| formula | space group | case | method | remark | defect formation energy [eV] |
|---|---|---|---|---|---|
| RbAu4In2 | I4/mcm | neutral vacancy on the indium sublattice (V_{In}), 28-atom cell, from the pure elements | PBEsol | - | 1.64 |
| MgY | P-6m2 | neutral vacancy on the yttrium sublattice (V_{Y}) (next to 3 Mg and 9 Y), 24-atom cell, Mg-rich | PBE+D3(BJ)-ATM+SOC | doubtful: it includes the strain energy of another functional's geometry | 1.43 |
| NaZnAs | P4/nmm | neutral vacancy on the arsenic sublattice (V_{As}), 24-atom cell, from the pure elements | PBEsol | doubtful | 2.18 |
| 4H-SiC | - | neutral vacancy on the carbon sublattice (V_{C}) (site 2 of 2), under -0.75% of biaxial strain in the (0001) plane, 32-atom cell, C-rich | r²SCAN | doubtful: it includes the strain energy of another functional's geometry | 4.73 |
| galena (PbS) | - | neutral vacancy on the sulfur sublattice (V_{S}), 32-atom cell, S-rich | PBE | doubtful: it includes the strain energy of another functional's geometry | 1.81 |
| WMoSe2Te2 | P3m1 | neutral H interstitial, 24-atom cell, from the pure elements | PBE | doubtful: it includes the strain energy of another functional's geometry | 0.84 |
| InAl3N3As | P3m1 | neutral arsenic antisite on the nitrogen site (As_{N}) (next to 1 Al), under +3% of biaxial strain in the (0001) plane (on the ordered crystal's own axes), 32-atom cell, from the pure elements | PET-OMAD-S (machine-learned potential) | - | 2.40 |
| Ba2FeNbO6 | Amm2 | neutral Nb interstitial, 30-atom cell, from the pure elements | PBE | not the ground state | 0.31 |
| Pt | Fm-3m | neutral N interstitial, 27-atom cell, from the pure elements | rev-vdW-DF2 | doubtful: it includes the strain energy of another functional's geometry | 2.89 |
| B20 NiSi | P2_13 | neutral nitrogen in an interstitial position (N_{i}), 32-atom cell, Ni-rich | PBEsol | - | 1.44 |
| cubic TiH2 | - | neutral vacancy on the titanium sublattice (V_{Ti}), 48-atom cell, H-rich | r²SCAN | doubtful: it includes the strain energy of another functional's geometry | 0.53 |
| SnSi5C6 | Cm | neutral vacancy on the carbon sublattice (V_{C}) (site 3 of 6), 36-atom cell, from the pure elements | LAK | doubtful: it includes the strain energy of another functional's geometry | 5.06 |